Computed values

According to rev-vdW-DF2//r2SCAN+rVV10, the reaction O-H* + O-La(OH)2* → (O)2La(OH)* + H2O (condensation; following O-H* + LaCp3 → O-La(C5H5)2* + CpH and then O-La(C5H5)2* + H2O → O-La(C5H5)(OH)* + CpH and then O-La(C5H5)(OH)* + H2O → O-La(OH)2* + CpH; the grafted La is bonded to two O and three OH of the surface) on a-SiO2 at a surface coverage of 4.1 OH/nm² (1.45 nm² cell) (remark: not checked against measurements; one patch of a glass that a learned potential made; other bonds change too) has an E_des of the gas-phase product of 0.87 eV.
According to RPBE//r2SCAN+rVV10, the reaction NH2* + H* → NH* + H2(g) (elimination from an adsorbed fragment; the group's H leaves with the other site's H) at two bonded surface atoms (Al-NH2 and N-H) on otherwise clean (10-10)-oriented AlN surface (1.23 nm² cell) (remark: not checked against measurements; other bonds change too; the path's product lies well above the lowest; the surface rearranged as it relaxed) has a desorption energy of the gas-phase product of -0.02 eV.
At the RPBE//r2SCAN+rVV10 level, the reaction N-Ta(NH2)2(NMe2)2* + NH3 → N-Ta(NH2)3(NMe2)* + HNMe2 (co-reactant's ligand exchange; following N-H* + Ta(NMe2)5 → N-Ta(NMe2)4* + HNMe2 and then N-Ta(NMe2)4* + NH3 → N-Ta(NH2)(NMe2)3* + HNMe2 and then N-Ta(NH2)(NMe2)3* + NH3 → N-Ta(NH2)2(NMe2)2* + HNMe2; the grafted Ta is bonded to one NH of the surface) on β-Si3N4(0001) (NH2: 6.0/nm², NH: 6.0/nm²) (1.50 nm² cell) (remark: not checked against measurements; includes a rearrangement after desorption) shows an E_des of the gas-phase product of -1.24 eV.